Simulation summary

| formula | theory | remark | binding energy of the free neutral atom to the sheet (positive if bound) [eV] |
|---|---|---|---|
| Si_int inside the layer in free-standing MoSi₂N₄ monolayer | r²SCAN+rVV10 | the same atoms are lower as another defect; not checked against measurements | -2.74 |
| an adatom of Cl on free-standing monolayer GaS | HSE06 | not checked against measurements | 1.15 |
| adsorbed oxygen atom on freestanding single-layer WS₂ (2H phase) under a biaxial tensile strain of 4% | rev-vdW-DF2 | not checked against measurements | 3.61 |
| nickel adatom on a single layer of GaSe in vacuum, with no substrate | HSE06 | the same atoms are lower as another defect; not checked against measurements | 1.30 |
| Mo_ad on the Se-terminated surface of free-standing monolayer MoSSe (Janus 2H) | rev-vdW-DF2 | the same atoms are lower as another defect; not checked against measurements | 1.04 |
| Si adatom on free-standing monolayer 2H-WSe₂ | HSE06 | not checked against measurements | 0.89 |
| adatom of H on free-standing monolayer MoS2 (2H) under 2% biaxial compression | HSE06 | not checked against measurements | 0.59 |
| single N adatom on a freestanding 1T-SnS₂ monolayer | rev-vdW-DF2 | the same atoms are lower as another defect; not checked against measurements | 2.67 |
| platinum adatom on a single layer of InSe in vacuum, with no substrate | HSE06 | not checked against measurements | 3.52 |
| interstitial Fe inside the layer in free-standing monolayer 2H-MoTe2 | r²SCAN+rVV10 | not checked against measurements | 3.49 |
| an adatom of F on free-standing monolayer SnS (puckered) | r²SCAN+rVV10 | not checked against measurements | 3.26 |
| H adatom on free-standing monolayer 2H-MoSe₂ | r²SCAN+rVV10 | the same atoms are lower as another defect; not checked against measurements | 0.61 |